- SiSSe [P3m1], isolated sheet, 3 monolayers: PBE+D3(BJ) (remark: doubtful) ionization potential 5.91 eV
- CaMgSi (calcium magnesium silicide) [P-6m2], (11-20) face, 11.4 Å thick layer: PBEsol density of states within about 0.2 eV of the Fermi level 0.565 states/eV per atom